Formula	Symmetry	Theory	Result
hexagonal Ba3 Bi1 N1	P6<sub>3</sub>/mmc	hybrid DFT (HSE06)	calculated least direct gap 1.41 eV
monoclinic Ir1 K3 Li1 O4	C2/c	harmonic phonons (r2SCAN, with PBEsol+U's Born charges)	lowest optical phonon at Γ (negative if imaginary) by r2SCAN 61 cm⁻¹; highest phonon at Γ without the LO shift by r2SCAN 711 cm⁻¹; lowest phonon among the waves that double the cell (negative if imaginary) by r2SCAN 27 cm⁻¹; most imaginary phonon (negative, or 0 if there is none) by r2SCAN 0 cm⁻¹; top of the phonon spectrum by r2SCAN 716 cm⁻¹; mean phonon frequency by r2SCAN 285 cm⁻¹
monoclinic Cu2 Se2 Sn1 Te2 Zn1(111) slab	C2	DFT (r2SCAN)	surface energy 0.38 J/m2
orthorhombic O5 Sc2 Sr2	Ima2	hybrid DFT (HSE06)	calculated least direct gap 4.75 eV; density 4.29 g/cm³; energy above competing phases 23 meV/atom